Simulation summary

Task: estimate the r2SCAN+rVV10 result for a Va(Be)^{×} center in PdCu2Be6 (Imma).
Answer: change of the net moment by a vacancy 0.00 μB

Q: What does r2SCAN+rVV10 give for a Va(Te)^{×} center in KInTe2 (I4/mcm)?
A: The change of the net moment by a vacancy is 0.00 μB.

Task: estimate the r2SCAN result for a Va(O)^{×} center in LiY2SbO6 (P2_1/c).
Answer: change of the net moment by a vacancy 0.00 μB

Task: estimate the r2SCAN result for a Va(O)^{×} center in CaTeO4 (Pbcn).
Answer: change of the net moment by a vacancy 0.00 μB